Calculated properties

compound, symmetry, case, method, remark, result
GaAs, -, "Cu_Ga center, global-minimum configuration found for each charge state", DD-r²SCAN, -, lowest principal value of the elastic dipole (positive if it expands the crystal) (charge 0) -4.8 eV; middle principal value of the elastic dipole (positive if it expands the crystal) (charge 0) -3.9 eV; highest principal value of the elastic dipole (positive if it expands the crystal) (charge 0) 1.8 eV
HfSiO4, I41/amd, "La_Hf center, global-minimum configuration found for each charge state", HSEsol, the supercell may bias an open shell's anisotropy; not checked against measurements, "lowest principal value of the elastic dipole (positive if it expands the crystal) (charge +1, Fermi level at the valence band top) 25.3 eV; middle principal value of the elastic dipole (positive if it expands the crystal) (charge +1, Fermi level at the valence band top) 25.9 eV; highest principal value of the elastic dipole (positive if it expands the crystal) (charge +1, Fermi level at the valence band top) 36.7 eV"